Calculated properties

r²SCAN gives intermetallic Ti<sub>2</sub>Pt<sub>2</sub>Zn (No. 127) an absorption of a small sphere in water (400 to 700 nm) of 15 μm²/μm³ and an absorption of a small sphere in water (700 to 1350 nm) of 4.1 μm²/μm³. r2SCAN+SOC predicts that WFe4Pd (F-43m) has an orbital moments (spins along a, W) of -0.044 μB, an orbital moments (spins along a, Fe) of 0.059 μB and an orbital moments (spins along a, Pd) of 0.002 μB. r²SCAN predicts that barium mercury fluoride (BaHgF<sub>4</sub>) (No. 15) has an electron effective mass of 0.68 electron masses. HSE06 gives TiSe<sub>2</sub>O<sub>5</sub> (No. 15) a calculated band gap of 2.8 eV. r²SCAN predicts that BaTi4(PO4)6 (R-3) has a hydrostatic bulk modulus of 64.5 GPa. r2SCAN+rVV10 gives C<sub>14</sub>H<sub>13</sub>AgClN<sub>5</sub>O<sub>4</sub> (No. 11) an electron effective mass of 1.80 electron masses. r²SCAN gives La2MgAg4Al3 (P-4m2) a mean Bader basin volume (La) of 24.2 Å³, a mean Bader basin volume (Mg) of 7.4 Å³, a mean Bader basin volume (Ag) of 29.8 Å³ and a mean Bader basin volume (Al) of 14.9 Å³. r²SCAN predicts that strontium nickel germanide (Sr<sub>2</sub>Ni<sub>12</sub>Ge<sub>7</sub>) (No. 174) has a formation energy of -0.3 eV per atom. r2SCAN+U gives barium chromium fluoride (Ba<sub>2</sub>CrF<sub>6</sub>) (No. 64) an electron density of states mass of 5.8 m_e, an effective density of conduction states at 300 K of 3.5e+20 per cm³, a distance to the next conduction band of its spin of 0.00 eV, a distance to the conduction bottom of the other spin of 0.50 eV, a hole mass of 8.5 m_e and a hole density of states mass of 8.2 m_e. r2SCAN+rVV10 shifted to the HSE06 gap predicts that CaN<sub>2</sub>Cl<sub>2</sub> (No. 12) has an onset of direct absorption at 1 per μm of 7.45 eV, a calculated onset above band gap of 0.24 eV, an onset of direct absorption at 10 per μm of 7.72 eV, a direct absorption at 589 nm of 0.00 per μm and an efficiency of an ideal solar cell 0.5 μm thick by direct absorption of 0.0 %. r2SCAN+rVV10 gives rubidium dysprosium protactinium sulfide (Rb<sub>3</sub>Dy<sub>3</sub>PaS<sub>8</sub>) (No. 166) a net moment without 4f moments of 0.00 μB per formula unit. r²SCAN gives intermetallic Sr<sub>2</sub>AuIn<sub>2</sub> (No. 38) a reflectance (450 nm) of 44 %, a reflectance (550 nm) of 43 %, a reflectance (633 nm) of 56 % and a reflectance (650 nm) of 59 %. r²SCAN gives NaSr<sub>2</sub>LaTi<sub>4</sub>O<sub>12</sub> (No. 111) a field gradient Vzz (Na) of -0.31 ×10²¹ V/m², a field gradient's asymmetry (Na) of 0.00, a quadrupole coupling size (Na) of 0.776 MHz, a highest NQR line (Na) of 0.388 MHz, a field gradient Vzz (La) of -8.64 ×10²¹ V/m² and a field gradient's asymmetry (La) of 0.00. r²SCAN predicts that palladium indium antimonide (Pd<sub>3</sub>In<sub>2</sub>Sb) (No. 63) has a width of hyperbolic range of 0.00 eV and a mean interband ε2 from 800 to 2500 nm of 41. r²SCAN predicts that lanthanum iron carbide (La<sub>3</sub>FeC<sub>4</sub>) (No. 12) has a magnetic moment of 0.0 μB per atom. r²SCAN predicts that Hf6SnC (R-3) has an electrons per atom (filled shells, Hf 5d) of 3.0, a band centre from the Fermi level (filled shells, Hf 5d) of -1.87 eV, an electrons per atom (filled shells, Sn 5s) of 1.3, a band centre from the Fermi level (filled shells, Sn 5s) of -8.24 eV, an electrons per atom (filled shells, Sn 5p) of 3.1 and a band centre from the Fermi level (filled shells, Sn 5p) of -3.06 eV.